Calculated properties

crystal  space group  case  method  N(E) within ~0.2 eV of EF [states/eV per atom]
ScRh2NiB  P4/mmm, no. 123  -  MS0  0.057
Zn5Ge  C2/m, no. 12  with the lattice vectors of Pd5Ge  HSE03  0.286